[PBEsol0] Ga2Ge2O7 (space group C2/c): calculated electronic band gap = 5.37 eV
[DFT-PBEsol] Zn2Cs2STe2 (space group C2/m), (1 1 0) face, thickness t = 4.1 Å: electron affinity χ = 1.72 eV